First-principles data

- Ir2SbAsTe2 in P21: MACE-MPA-0 (machine-learned potential) G_Hill 76.13 GPa, E_VRH 190.8 GPa, frequency of the highest optical mode at Γ in the computed cell 208.5 cm⁻¹, mixing energy relative to IrAsTe and IrSbTe in the Pca21 structure 21.07 meV per atom, Voigt-Reuss-Hill Poisson ratio ν_VRH 0.253, longitudinal sound speed in the polycrystalline material 4.633 km s⁻¹
- CoN₃Ra in C2/m: GGA-PBEsol G_Hill 11.81 GPa, E_VRH 32.47 GPa, Voigt-Reuss-Hill Poisson ratio ν_VRH 0.375, longitudinal sound speed in the polycrystalline material 3.225 km s⁻¹, speed of sound (shear waves, polycrystal) 1.444 km s⁻¹, θD from the mean sound velocity 181.2 K
- Co₄Ni₂Pt in R3m: MACE-MPA-0 (machine-learned potential) G_Hill 100.9 GPa, E_VRH 259.6 GPa, C11 371.2 GPa, C12 139.2 GPa, C13 110.2 GPa, C33 358.3 GPa
- AsScSe in Pnma: PET-OMAD-S (machine-learned potential) G_Hill 58.59 GPa, E_VRH 143.5 GPa, Voigt-Reuss-Hill Poisson ratio ν_VRH 0.225, longitudinal sound speed in the polycrystalline material 5.344 km s⁻¹, speed of sound (shear waves, polycrystal) 3.184 km s⁻¹, θD from the mean sound velocity 392.9 K
- AuHfPtZr in P4mm: PET-OMat-S (machine-learned potential) G_Hill 60.08 GPa, E_VRH 156.3 GPa, C11 185.5 GPa, C12 106.8 GPa, C13 100.4 GPa, C33 192.1 GPa
- PdSe₃SnTe in P2₁: PET-MAD-S 1.6 (machine-learned potential) G_Hill 10.78 GPa, E_VRH 27.33 GPa, frequency of the highest optical mode at Γ in the computed cell 219.7 cm⁻¹, Voigt-Reuss-Hill Poisson ratio ν_VRH 0.268, longitudinal sound speed in the polycrystalline material 2.388 km s⁻¹, speed of sound (shear waves, polycrystal) 1.345 km s⁻¹
- Cu₂GaMg₃Y₃ in P6̄2m: GGA-PBEsol G_Hill 27.00 GPa, E_VRH 70.96 GPa, C11 89.54 GPa, C12 43.04 GPa, C13 56.91 GPa, C33 79.78 GPa
- Al₇Ga₅ in C2/m: MACE-MPA-0 (machine-learned potential) G_Hill 12.64 GPa, E_VRH 35.71 GPa, Voigt-Reuss-Hill Poisson ratio ν_VRH 0.413, longitudinal sound speed in the polycrystalline material 4.434 km s⁻¹, speed of sound (shear waves, polycrystal) 1.709 km s⁻¹, θD from the mean sound velocity 223.6 K
- GeSeTe in I2₁2₁2₁: PET-MAD-S 1.6 (machine-learned potential) G_Hill 11.54 GPa, E_VRH 28.66 GPa, Voigt-Reuss-Hill Poisson ratio ν_VRH 0.241, longitudinal sound speed in the polycrystalline material 2.632 km s⁻¹, speed of sound (shear waves, polycrystal) 1.537 km s⁻¹, θD from the mean sound velocity 160.5 K
- ClFHNa₃ in C2/m: GGA-PBEsol G_Hill 15.23 GPa, E_VRH 38.17 GPa, frequency of the highest optical mode at Γ in the computed cell 783.3 cm⁻¹, Voigt-Reuss-Hill Poisson ratio ν_VRH 0.254, longitudinal sound speed in the polycrystalline material 4.696 km s⁻¹, speed of sound (shear waves, polycrystal) 2.698 km s⁻¹
- ordered Y₂Se₁.₅S₀.₅Te in C2: r²SCAN G_Hill 23.92 GPa, E_VRH 60.89 GPa, mixing energy relative to Y₂Se₂Te and Y₂S₂Te in the Immm structure 4.114 meV per atom, Voigt-Reuss-Hill Poisson ratio ν_VRH 0.273, longitudinal sound speed in the polycrystalline material 4.078 km s⁻¹, speed of sound (shear waves, polycrystal) 2.280 km s⁻¹
- La3GaAl4O12 in Cm: MACE-MPA-0+D3(BJ) (machine-learned potential) G_Hill 52.46 GPa, E_VRH 136.2 GPa, frequency of the highest optical mode at Γ in the computed cell 770.0 cm⁻¹, Voigt-Reuss-Hill Poisson ratio ν_VRH 0.298, longitudinal sound speed in the polycrystalline material 6.079 km s⁻¹, speed of sound (shear waves, polycrystal) 3.260 km s⁻¹
- Co₅Fe₂NiPd₄ in Cm: EAM (force field) G_Hill 51.62 GPa, E_VRH 140.7 GPa, frequency of the highest optical mode at Γ in the computed cell 260.2 cm⁻¹, mixing energy relative to Fe₂Co₅Ni₅ and Fe₂Co₅Pd₅ in the C2/m structure 9.398 meV per atom, Voigt-Reuss-Hill Poisson ratio ν_VRH 0.363, longitudinal sound speed in the polycrystalline material 4.954 km s⁻¹
- ordered Sc₂SiTe₀.₂₅Se₀.₇₅ in R3̄m: GGA-PBEsol G_Hill 42.09 GPa, E_VRH 107.4 GPa, C11 125.9 GPa, C12 49.44 GPa, C13 60.21 GPa, C33 129.2 GPa
- PtTi₅ in P2/m: EAM (force field) G_Hill 31.56 GPa, E_VRH 87.67 GPa, Voigt-Reuss-Hill Poisson ratio ν_VRH 0.389, longitudinal sound speed in the polycrystalline material 5.005 km s⁻¹, speed of sound (shear waves, polycrystal) 2.134 km s⁻¹, θD from the mean sound velocity 277.4 K
- Bi₈O₈STe₃ in P4/mmm: MACE-MPA-0 (machine-learned potential) G_Hill 17.35 GPa, E_VRH 48.78 GPa, frequency of the highest optical mode at Γ in the computed cell 462.2 cm⁻¹, mixing energy relative to Bi₂O₂S and Bi₂O₂Te in the Pnnm structure 15.59 meV per atom, Voigt-Reuss-Hill Poisson ratio ν_VRH 0.406
- ordered MnRu₂Sb₀.₂₅As₀.₇₅ in Pm3̄m: MACE-MPA-0 (machine-learned potential) G_Hill 72.56 GPa, E_VRH 196.3 GPa, frequency of the highest optical mode at Γ in the computed cell 240.8 cm⁻¹, mixing energy relative to MnRu₂Sb and MnRu₂As in the Fm3̄m structure 4.289 meV per atom, Voigt-Reuss-Hill Poisson ratio ν_VRH 0.352, longitudinal sound speed in the polycrystalline material 5.619 km s⁻¹
- BeCdSe₂ in I4̄2d: PET-OMat-S (machine-learned potential) G_Hill 29.62 GPa, E_VRH 75.87 GPa, C11 90.27 GPa, C12 45.23 GPa, C13 43.89 GPa, C33 74.64 GPa
- Al₂CuGaHf₃Rh₂ in Amm2: PET-OMAD-S (machine-learned potential) G_Hill 57.70 GPa, E_VRH 152.5 GPa, Voigt-Reuss-Hill Poisson ratio ν_VRH 0.321, longitudinal sound speed in the polycrystalline material 4.558 km s⁻¹, speed of sound (shear waves, polycrystal) 2.338 km s⁻¹, θD from the mean sound velocity 308.0 K
- Ta2Mo3CrN6 in C2/m: PET-OMat-S (machine-learned potential) G_Hill 198.4 GPa, E_VRH 494.6 GPa, Voigt-Reuss-Hill Poisson ratio ν_VRH 0.247, longitudinal sound speed in the polycrystalline material 7.388 km s⁻¹, speed of sound (shear waves, polycrystal) 4.284 km s⁻¹, θD from the mean sound velocity 655.7 K
- AlMg₃Pd in Pmmn: PET-MAD-S 1.6 (machine-learned potential) G_Hill 28.01 GPa, E_VRH 73.30 GPa, frequency of the highest optical mode at Γ in the computed cell 346.5 cm⁻¹, Voigt-Reuss-Hill Poisson ratio ν_VRH 0.308, longitudinal sound speed in the polycrystalline material 5.315 km s⁻¹, speed of sound (shear waves, polycrystal) 2.797 km s⁻¹
- Co₂Fe₃Pd in P4/mmm: EAM (force field) (remark: doubtful: it relaxed to a cell whose proportions differ from the given one's by over 8%) G_Hill 60.49 GPa, E_VRH 163.3 GPa, C11 220.8 GPa, C12 167.9 GPa, C13 165.7 GPa, C33 195.2 GPa
- AgCu₅Pt₄ in P4/mmm: EAM (force field) G_Hill 50.17 GPa, E_VRH 136.7 GPa, C11 248.3 GPa, C12 106.7 GPa, C13 148.4 GPa, C33 190.7 GPa
- Co4CN in Fdd2: PET-OMat-S (machine-learned potential) G_Hill 102.1 GPa, E_VRH 268.8 GPa, frequency of the highest optical mode at Γ in the computed cell 722.9 cm⁻¹, mixing energy relative to Co₂N and Co₂C in the Pnnm structure -8.403 meV per atom, Voigt-Reuss-Hill Poisson ratio ν_VRH 0.317, longitudinal sound speed in the polycrystalline material 6.931 km s⁻¹
- CuMo₆Pt in Pm3̄: r²SCAN G_Hill 105.3 GPa, E_VRH 279.3 GPa, mixing energy relative to Mo₃Pt and Mo₃Cu in the Pm3̄n structure -10.48 meV per atom, Voigt-Reuss-Hill Poisson ratio ν_VRH 0.327, longitudinal sound speed in the polycrystalline material 5.971 km s⁻¹, speed of sound (shear waves, polycrystal) 3.030 km s⁻¹
- Co4NiAg3 in Cmmm: GGA-PBEsol G_Hill 64.06 GPa, E_VRH 171.2 GPa, frequency of the highest optical mode at Γ in the computed cell 260.7 cm⁻¹, Voigt-Reuss-Hill Poisson ratio ν_VRH 0.337, longitudinal sound speed in the polycrystalline material 5.100 km s⁻¹, speed of sound (shear waves, polycrystal) 2.531 km s⁻¹
- ordered Cd₀.₂Hg₀.₈S₀.₄Se₀.₆ in Imm2: GGA-PBEsol G_Hill 14.88 GPa, E_VRH 40.95 GPa, Voigt-Reuss-Hill Poisson ratio ν_VRH 0.376, longitudinal sound speed in the polycrystalline material 3.176 km s⁻¹, speed of sound (shear waves, polycrystal) 1.418 km s⁻¹, θD from the mean sound velocity 158.2 K
- Nb3Ta2N5 in Cm: MACE-MPA-0 (machine-learned potential) G_Hill 173.1 GPa, E_VRH 454.6 GPa, frequency of the highest optical mode at Γ in the computed cell 563.0 cm⁻¹, Voigt-Reuss-Hill Poisson ratio ν_VRH 0.313, longitudinal sound speed in the polycrystalline material 7.675 km s⁻¹, speed of sound (shear waves, polycrystal) 4.002 km s⁻¹
- CsGaP in Immm: PET-OMAD-S (machine-learned potential) G_Hill 14.36 GPa, E_VRH 35.50 GPa, Voigt-Reuss-Hill Poisson ratio ν_VRH 0.236, longitudinal sound speed in the polycrystalline material 3.183 km s⁻¹, speed of sound (shear waves, polycrystal) 1.871 km s⁻¹, θD from the mean sound velocity 195.5 K
- Au₅LaY₄ in P4/mmm: PET-OMat-S (machine-learned potential) G_Hill 25.15 GPa, E_VRH 68.16 GPa, C11 109.5 GPa, C12 61.74 GPa, C13 62.98 GPa, C33 111.8 GPa
- Ca₆SeTe₅ in C2/m: GGA-PBEsol G_Hill 26.67 GPa, E_VRH 66.04 GPa, Voigt-Reuss-Hill Poisson ratio ν_VRH 0.238, longitudinal sound speed in the polycrystalline material 4.201 km s⁻¹, speed of sound (shear waves, polycrystal) 2.463 km s⁻¹
- Co₂Fe₅NiPd₂ in P4/mmm: SevenNet-l3i5 (machine-learned potential) G_Hill 55.59 GPa, E_VRH 147.6 GPa, C11 221.6 GPa, C12 36.92 GPa, C13 156.7 GPa, C33 308.6 GPa